Calculated properties

Nb5VCoRh (No. 25) was studied in DFT-LDA (remark: doubtful: it includes the strain energy of another functional's geometry), where its energy of mixing from Nb6CoRh and V6CoRh in the Pm-3 structure equals 29.26 meV/atom.
Within DFT-LDA, NbV5CoRh (No. 25) (remark: doubtful: it includes the strain energy of another functional's geometry) is found to have an energy of mixing from Nb6CoRh and V6CoRh in the Pm-3 structure of 34.41 meV/atom.